According to SevenNet-l3i5 (machine-learned potential), Cd₄TeSe₂S (Cm) has a volume of 30.4 Å³/atom.
According to DFT (LDA), Pb₈S₅Se₃ (P2/m) has a calculated largest gap near E_F of 0.335 eV and a calculated electronic gap between occupied and empty levels of 0.335 eV.
At the HSE12s level, the TiSiC₂(100) surface (P-4m2) (d_slab = 4.8 Å) (remark: doubtful) shows a WF of 4.69 eV.
According to DFT (r2SCAN), a copper-on-manganese substitution in RhMnHf₂ (P4/mmm) (substitution level 1/8) has a lattice parameter a of 3.194 angstrom, a unit-cell parameter c of 6.410 angstrom, an average nearest-neighbor distance at the 8-coordinate dopant site of 2.749 angstrom and a relative variation of the volume per atom of 0.527 %.
At the DFT (PBEsol) level, a neutral interstitial hydrogen atom in Mn₂BaAs₂O (P4/mmm) (pure-element reservoirs, 24-atom supercell) shows a defect formation enthalpy ΔH_f of 0.58 eV.
At the PET-OMat-S (machine-learned potential) level, the Bi₂YLa(11-20) surface (R-3m) (d_slab = 6.8 Å) shows a surface energy of 0.88 J/m².
At the r2SCAN+rVV10 level, the (110) surface of TiMoN (I41md) (7.4 Å film) shows an average DOS within approximately ±0.2 eV of the Fermi level of 0.783 states/eV per atom.
At the hybrid DFT (HSE06) level, a neutral tungsten vacancy (8-fold site) in W₂B₃ (Imm2) (25-atom supercell, B-rich conditions) (remark: doubtful: it includes the strain energy of another functional's geometry) shows a defect formation enthalpy ΔH_f of 3.09 eV.